- SrAl2Te4 in Cccm: r²SCAN+D3(BJ)-ATM volume 33 Å³ per atom
- CrAu5 in Cmmm: GGA-PBEsol bulk modulus 164 GPa
- Hf6W3PdAu2 in Cmmm: r2SCAN meta-GGA mean distance from Au to its 8 nearest neighbours 2.941 Å
- CaPtPb2O6 in Cmmm, +1.5% uniaxial strain along [100]: MACE-MPA-0 (machine-learned potential) (remark: without LO-TO splitting) highest zone-center phonon 526 cm⁻¹